First-principles data

VFe₄AlSi₂ [R3̄m, rhombohedral], (101̄0)-plane biaxial strain: -2.25% by r2SCAN -> total energy per atom referenced to zero strain 19.90 meV atom⁻¹, ⟨σ∥⟩ (tension positive) -13.80 GPa